Simulation summary

## AgAuAl<sub>2</sub>O<sub>4</sub> (space group P-6m2), neutral silver on the aluminum site (AgAl), cell size N<sub>atoms</sub> = 32
PBEsol results
remark: doubtful
net μ<sub>spin</sub> per cell: 0.101 Bohr magnetons
largest on-site spin moment: 0.035 Bohr magnetons

## BiSbSeTe<sub>2</sub>, bromine atom occupying a tellurium lattice site (BrTe) (next to 3 Bi) in a sheet, 12.5% Br substitution
HSE06 results
remark: doubtful
net μ<sub>spin</sub> per cell: 0.500 Bohr magnetons
largest on-site spin moment: 0.051 Bohr magnetons

## MgMn<sub>2</sub>SnO<sub>6</sub> (space group R3), sulfur atom occupying an oxygen lattice site (SO) (site 1 of 2), 1 in every 24 substituted
PBEsol results
net μ<sub>spin</sub> per cell: 32 Bohr magnetons
largest on-site spin moment: 3.697 Bohr magnetons

## chalcopyrite ZnSnP<sub>2</sub> (space group I-42d), tantalum atom occupying a zinc lattice site (TaZn), 1 in every 8 substituted
HSE06 results
remark: doubtful
net μ<sub>spin</sub> per cell: 1 Bohr magnetons
largest on-site spin moment: 0.465 Bohr magnetons

## InPb<sub>2</sub>I<sub>5</sub> (space group Fmmm), zinc atom occupying an indium lattice site (ZnIn), 1 in every 4 substituted
WC results
net μ<sub>spin</sub> per cell: 1 Bohr magnetons
largest on-site spin moment: 0.346 Bohr magnetons

## CuAsSe<sub>2</sub> (space group Pnma), manganese atom occupying a copper lattice site (MnCu), 25% Mn substitution
MVS results
remark: doubtful: the moment doesn't fit the electron count, so bands are partly filled on this k-mesh
net μ<sub>spin</sub> per cell: 4.565 Bohr magnetons
largest on-site spin moment: 4.305 Bohr magnetons

## GaAlO<sub>3</sub> (space group Cm), neutral vacancy on the aluminum sublattice (VAl) (site 3 of 3), cell size N<sub>atoms</sub> = 30
LDA results
net μ<sub>spin</sub> per cell: 3 Bohr magnetons
largest on-site spin moment: 0.355 Bohr magnetons

## Na3Ca3AlSb4 (space group P63mc), neutral Na vacancy, 44-atom cell
DD-RSH-CAM results
remark: doubtful
net μ<sub>spin</sub> per cell: 1 Bohr magnetons

## PbPoMnO<sub>6</sub> (space group P312), neutral lead interstitial (Pb<sub>i</sub>), cell size N<sub>atoms</sub> = 27
TM results
net μ<sub>spin</sub> per cell: 6.999 Bohr magnetons
largest on-site spin moment: 2.525 Bohr magnetons

## In<sub>2</sub>Al<sub>4</sub>P<sub>5</sub>As (space group P3m1), neutral vacancy on the phosphorus sublattice (VP) (site 5 of 5), cell size N<sub>atoms</sub> = 48
r²SCAN+D3(BJ) results
remark: doubtful: the moment doesn't fit the electron count, so bands are partly filled on this k-mesh
net μ<sub>spin</sub> per cell: 0.556 Bohr magnetons
largest on-site spin moment: 0.052 Bohr magnetons

## SrNiH6 (space group R-3m), neutral H vacancy, 32-atom cell
LDA results
remark: doubtful
net μ<sub>spin</sub> per cell: 0.333 Bohr magnetons
largest on-site spin moment: 0.134 Bohr magnetons

## chalcopyrite CuInS2 (space group I-42d), Ta substituting for In, 1 in 8
r²SCAN+D3(BJ)-ATM results
net μ<sub>spin</sub> per cell: 1.926 Bohr magnetons
largest on-site spin moment: 0.968 Bohr magnetons

## Li<sub>2</sub>MnSnSe<sub>4</sub> (space group I-4), neutral vacancy on the selenium sublattice (VSe), cell size N<sub>atoms</sub> = 32
PBEsol results
net μ<sub>spin</sub> per cell: 0.000 Bohr magnetons
largest on-site spin moment: 4.157 Bohr magnetons

## ScCd<sub>3</sub>InO<sub>6</sub> (space group R3m), sodium atom occupying a cadmium lattice site (NaCd) (site 2 of 3), 1 in every 12 substituted
vdW-DF-C09 results
remark: doubtful: the moment doesn't fit the electron count, so bands are partly filled on this k-mesh
net μ<sub>spin</sub> per cell: 0.736 Bohr magnetons
largest on-site spin moment: 0.167 Bohr magnetons

## Cs2V5O13 (space group I4mm), S substituting for O (site 4 of 4), 1 in 26
r2SCAN results
net μ<sub>spin</sub> per cell: 2 Bohr magnetons
largest on-site spin moment: 0.612 Bohr magnetons

## Ra<sub>2</sub>TeF<sub>2</sub> (space group I4/mmm), arsenic atom occupying a tellurium lattice site (AsTe), 1 in every 5 substituted
PBEsol results
net μ<sub>spin</sub> per cell: 0.996 Bohr magnetons

## InGa3Al4Se8 (space group P3m1), Pb substituting for Ga (site 3 of 3), 1 in 9
r²SCAN+D3(BJ) results
remark: doubtful
net μ<sub>spin</sub> per cell: 0.262 Bohr magnetons
largest on-site spin moment: 0.035 Bohr magnetons

## Ba2SrCaTe4 (space group P2/m), As substituting for Te (next to 3 Ba, 2 Ca and 1 Sr), 12.5% As
r²SCAN+rVV10 results
net μ<sub>spin</sub> per cell: 1 Bohr magnetons
largest on-site spin moment: 0.606 Bohr magnetons

## Li<sub>5</sub>AlS<sub>4</sub> (space group P2<sub>1</sub>/m), germanium atom occupying an aluminum lattice site (GeAl), 1 in every 4 substituted
PBEsol results
net μ<sub>spin</sub> per cell: 1 Bohr magnetons
largest on-site spin moment: 0.190 Bohr magnetons

## GeS2 (space group P42/nmc), Ru substituting for Ge, 1 in 8
r²SCAN+rVV10 results
net μ<sub>spin</sub> per cell: 2 Bohr magnetons
largest on-site spin moment: 0.952 Bohr magnetons

## Rh<sub>2</sub>Cu (space group P-3m1), cobalt atom occupying a copper lattice site (CoCu), 1 in every 9 substituted
r²SCAN+rVV10 results
remark: doubtful
net μ<sub>spin</sub> per cell: 3.763 Bohr magnetons

## VW<sub>2</sub>TaS<sub>8</sub> (space group P3m1), neutral vacancy on the tungsten sublattice (v<sub>W</sub>) (site 2 of 2), cell size N<sub>atoms</sub> = 36
PBEsol results
remark: doubtful
net μ<sub>spin</sub> per cell: 2.655 Bohr magnetons

## RaCd<sub>2</sub>As<sub>2</sub> (space group P-3m1), silicon atom occupying an arsenic lattice site (SiAs), 16.7% Si substitution
r2SCAN results
remark: doubtful
net μ<sub>spin</sub> per cell: 0.152 Bohr magnetons
largest on-site spin moment: 0.025 Bohr magnetons

## matlockite-type EuOCl, neutral lithium at an interstitial site (Li<sub>i</sub>), cell size N<sub>atoms</sub> = 24
HSE06 results
net μ<sub>spin</sub> per cell: 49 Bohr magnetons
largest on-site spin moment: 6.061 Bohr magnetons

## Ga<sub>2</sub>AlP<sub>3</sub> (space group Pm), neutral vacancy on the gallium sublattice (VGa) (site 4 of 4), cell size N<sub>atoms</sub> = 24
LDA results
remark: doubtful
net μ<sub>spin</sub> per cell: 0.097 Bohr magnetons
largest on-site spin moment: 0.016 Bohr magnetons

## Mg<sub>3</sub>BN<sub>3</sub> (space group P4/mmm), neutral boron interstitial (B<sub>i</sub>), cell size N<sub>atoms</sub> = 56
PBEsol results
net μ<sub>spin</sub> per cell: 1 Bohr magnetons
largest on-site spin moment: 0.056 Bohr magnetons

## skutterudite CeRu₄P₁₂, neutral vacant phosphorus site (VP), cell size N_atoms = 34
TASK results
net μ<sub>spin</sub> per cell: 1.056 Bohr magnetons
largest on-site spin moment: 0.646 Bohr magnetons

## HfTi2GeO8 (space group Cm), Bi substituting for Ti (5-fold site), 1 in 6
PBEsol results
net μ<sub>spin</sub> per cell: 1 Bohr magnetons
largest on-site spin moment: 0.185 Bohr magnetons

## WO3 (space group Pm-3m), Pt substituting for W, 11.1% Pt
r2SCAN results
net μ<sub>spin</sub> per cell: 2 Bohr magnetons
largest on-site spin moment: 0.137 Bohr magnetons

## Rb<sub>3</sub>NbSeTe<sub>3</sub> (space group R3m), neutral vacancy on the niobium sublattice (VNb), cell size N<sub>atoms</sub> = 32
PBEsol results
net μ<sub>spin</sub> per cell: 1 Bohr magnetons
largest on-site spin moment: 0.110 Bohr magnetons

## Nb<sub>2</sub>O<sub>5</sub> (space group P-1), nickel atom occupying a niobium lattice site (NiNb), 1 in every 8 substituted
r2SCAN results
net μ<sub>spin</sub> per cell: 3 Bohr magnetons
largest on-site spin moment: 1.164 Bohr magnetons

## K<sub>2</sub>NaCuF<sub>6</sub> (space group Fm-3m), gold atom occupying a copper lattice site (AuCu), 1 in every 4 substituted
GAM results
net μ<sub>spin</sub> per cell: 4 Bohr magnetons
largest on-site spin moment: 0.977 Bohr magnetons